When Y4B3 (space group Pmm2) is calculated with r²SCAN (remark: the magnetic order is undecided), the magnetic moment is 0.23 μB per atom. We ran r²SCAN on Co4Ni2Cu11 (space group R-3m) (remark: the magnetic order is undecided) and found that its magnetic moment is 0.51 μB per atom. We ran r²SCAN+U+rVV10 on BiNi3O6 (space group R3) and found that its magnetic moment is 0.10 μB per atom. When NiBe3 (space group Pm-3m) is calculated with r²SCAN, the magnetic moment is 0.00 μB per atom. When LaHfO (space group P4/nmm) is calculated with r²SCAN, the magnetic moment is 0.00 μB per atom. When Zn2SiO4 (space group I-42d) is calculated with HSE, the magnetic moment is 0.00 μB per atom. We ran r²SCAN on NiAl2 (space group Fm-3m) and found that its magnetic moment is 0.00 μB per atom. We ran r²SCAN+U on MnIn2GaO6 (space group P-6m2) (remark: the magnetic order is undecided) and found that its magnetic moment is 0.00 μB per atom. We ran r²SCAN+rVV10 on NiCoMnMo4B7N7SeS7Br3Cl3 (space group P-3) and found that its magnetic moment is 0.00 μB per atom. When Co2PdIn2 (space group I4/mmm) is calculated with r²SCAN, the magnetic moment is 0.00 μB per atom. When NiPd2 (space group I4/mmm) is calculated with r²SCAN, the magnetic moment is 0.54 μB per atom. When RuV2O7 (space group Fmmm) is calculated with r²SCAN+rVV10, the magnetic moment is 0.00 μB per atom.